- SrGaN(110) (P4/nmm, no. 129), film 10.7 angstroms in thickness: PBEsol work function 3.0 eV
- Ni$_{3}$In$_{4}$(110) (C2/m, no. 12), film 3.9 angstroms in thickness: HSE06 work function 3.7 eV
- blue gold (AuIn$_{2}$), (311) face, film 7.9 angstroms in thickness: PBEsol specific surface energy 0.9 J m-2
- ordered Sn$_{0.4375}$Ge$_{0.5625}$ (P3m1, no. 156), neutral vacancy on the tin sublattice (V$_{\mathrm{Sn}}$) (site 2 of 7), in the germanium-rich limit, using a cell of 48 atoms: mBEEF (remark: doubtful: it includes the strain energy of another functional's geometry) formation energy 2.8 eV
- Sr$_{3}$SbBr$_{3}$ (Pm$\bar{3}$m, no. 221), bismuth at the antimony position (Bi$_{\mathrm{Sb}}$), 1 out of 4: HSE06 (remark: doubtful: it includes the strain energy of another functional's geometry) energy of substitution 0.5 eV
- TiSn2Pt2Se10 (P3m1), Sb substituting for Pt (site 1 of 2), 1 in 6: r2SCAN+rVV10 energy of substitution 0.9 eV
- TiRuIr$_{2}$O$_{8}$ (Imm2, no. 44): MS-PBEl average volume per atom 11 Å3/atom
- ordered Hf$_{0.5}$Zr$_{0.5}$Au (P4mm, no. 99), neutral gold-on-hafnium antisite (Au$_{\mathrm{Hf}}$), 32 atoms per supercell: PBEsol D(E) averaged from about 0.4 eV below to about 0.4 eV above E$_{F}$ 0.594 states/eV per atom